BaCa2S3 in Immm, #71 by DFT (LDA) → E_form -2.37 eV/atom
PbSnSeS in C2/m, #12 by DFT (r2SCAN) → E_form -0.54 eV/atom
Ca2TeCl2 in P-3m1 by WC → E_form -2.12 eV/atom
Pt4GaAl3 in P4/mmm, #123 by DFT (r2SCAN) → E_form -0.86 eV/atom
VW3 in Fm-3m, #225 by DFT-PBEsol → E_form -0.09 eV/atom
Ba2CuO2Br in R-3m by DFT (r2SCAN) → E_form -2.32 eV/atom
Au6BSn2 in Fm-3m, #225 by PET-OMat-S (machine-learned potential) → E_form 0.08 eV/atom
RbLaSSe in R3m, #160 by r2SCAN+SOC (remark: doubtful: it includes the strain energy of another functional's geometry) → E_form -2.15 eV/atom
Mg2SiO4 in I-42d, #122 by DFT (LDA) (remark: doubtful: it includes the strain energy of another functional's geometry) → E_form -3.07 eV/atom [expt.: Mg2SiO4 (forsterite, Pnma): formation enthalpy -2178 kJ/mol (298 K)]
PbF2 in Fm-3m, #225 by DFT-PBEsol → E_form -2.36 eV/atom [expt.: formation enthalpy -675.99 kJ/mol (beta, 298.15 K)]
Cs2AuBr in R3m, #160 by hybrid DFT (HSE06) → E_form -1.09 eV/atom
VZr2S6 in P-31m, #162 by PET-OMat-S (machine-learned potential) (remark: doubtful: it includes the strain energy of another functional's geometry) → E_form -1.25 eV/atom
RhIr2Al4 in R-3m by SevenNet-l3i5 (machine-learned potential) → E_form -0.95 eV/atom
Ti2RuRh in Fm-3m by MS-PBEl → E_form -0.80 eV/atom
Zr2CN in P4mm, #99 by DFT (r2SCAN) → E_form -1.55 eV/atom
Ga2AlIn2As5 in R3m, #160 by r2SCAN+SOC → E_form -0.44 eV/atom
CaY2SnC in P4/mmm by vdW-DF3-opt2 → E_form -0.65 eV/atom
NbRhPtZn in I-4m2, #119 by SevenNet-0 (machine-learned potential) → E_form -0.54 eV/atom
Hf4S5Te3 in Pm, #6 by HSE06+D3(BJ) → E_form -1.53 eV/atom
MgTiCu4In2 in P4/mmm, #123 by AM05 → E_form -0.12 eV/atom
HfZrSn2Se8 in I-4m2, #119 by rev-vdW-DF2 → E_form -0.60 eV/atom
TaSc2Ru3 in P4/mmm, #123 by PET-MAD-S 1.6 (machine-learned potential) → E_form -0.68 eV/atom
K2CdBr4 in C2/m, #12 by LAK (remark: doubtful: it includes the strain energy of another functional's geometry) → E_form -1.75 eV/atom
NiCoGe2Si2 in R3m, #160 by SevenNet-l3i5 (machine-learned potential) → E_form -0.32 eV/atom